First-principles data

Crystal & Space group & Case & Functional & Remark & Isotropic part of the ²⁹Si hyperfine tensor [MHz] & Anisotropic HF interaction constant b for ²⁹Si (defined by A∥ = a + 2b) [MHz] \\
\hline
diamond cubic Si & Fd-3m & W on Si's site, charge 0, spin 1, about Td symmetry, nucleus: Si with 4 Si at 2.36 Å, 3.88 Å from the atom with the most spin, mean of 12 alike & DD-PBE0 on HSE06 geometries & the isotropic part lacks core polarization & -18.8 & -1.17 \\
4H-SiC & P63mc & F on C's site next to a vacancy of Si, 4H polytype, charge 0, spin 1/2, on the hexagonal site of C and the quasi-cubic site of Si, about C1 symmetry, nucleus: Si with 4 C at 1.83 to 1.90 Å, 1.83 Å from the atom with the most spin, the highest in isotropic coupling's size of 3 such & PBEsol on HSE06 geometries & the isotropic part lacks core polarization & 21.2 & 0.47 \\